DFT results

Within PBE, hexagonal Ti₃Co₃GeSi₂ (P6̄2m) (+2% uniaxial strain parallel to [11̄00]) is found to have a mean transverse strain of -0.569 %. hexagonal HfTaAl₃C₄ (P6̄m2) (-0.8% uniaxial strain parallel to [11̄00]) was studied in PBEsol, where its mean transverse strain equals 0.218 %. Within PBE, CuPt-ordered InGaSb₂ (R3m) (+1% uniaxial strain parallel to [0001]) is found to have a mean transverse strain of -0.203 %. Within PBEsol, HfZrN2 (P-6m2) (-0.75% uniaxial strain along [1-100]) is found to have a mean transverse strain of 0.166 %. Within PBEsol, rhombohedral yttrium monoaluminate (R3̄c) (-1.2% uniaxial strain parallel to [0001]) is found to have a mean transverse strain of 0.214 %. trigonal In₆PAs₄Sb (P3m1) (+1.2% uniaxial strain parallel to [0001]) was studied in PBE, where its mean transverse strain equals -0.261 %. tetragonal Pb₂SeS (P4/mmm) (+0.8% uniaxial strain parallel to [001]) was studied in PBE, where its mean transverse strain equals -0.089 %. C14 ZrMn₂ (P6₃/mmc) (+0.75% uniaxial strain parallel to [112̄0]) was studied in PBEsol, where its mean transverse strain equals -0.309 %. tetragonal LaPd₂Ge₂ (I4/mmm) (-1.5% uniaxial strain parallel to [001]) was studied in r²SCAN, where its mean transverse strain equals 0.586 %. Within PBEsol, InGaAlSb3 (P3m1) (-1% uniaxial strain along [1-100]) is found to have a mean transverse strain of 0.301 %. RuFe2Ni (P4/mmm) (+1% uniaxial strain along [001]) was studied in PBEsol, where its mean transverse strain equals -0.335 %. hexagonal tin monocarbide (P6₃mc) (-2.4% uniaxial strain parallel to [11̄00]) was studied in PBEsol, where its mean transverse strain equals 0.540 %.